First-principles data

Q: What does r2SCAN ΔSCF give for P on Te's site next to interstitial H in zinc-blende CdTe [F-43m] (charge 0, atom: Te with 4 Cd at 2.77 to 2.87 Å, 3.9 Å from the defect) (remark: such values missed their lab check, which had only other elements)?
A: The Te 3d core-level binding energy shift from the defect-free crystal is 0.15 eV, the initial-state Te 3d binding-energy shift with respect to the pristine crystal is 0.15 eV and the core-hole screening component of the tellurium 3d XPS chemical shift vs. the defect-free crystal is 0.00 eV.